AlGaP2 in P-4m2 by MS2 => mixing energy relative to AlP and GaP in the F-43m structure 0.558 meV atom⁻¹
AlGa3P4 in P-43m by DFT (PBE) (remark: doubtful: it includes the strain energy of another functional's geometry) => mixing energy relative to AlP and GaP in the F-43m structure 1.719 meV atom⁻¹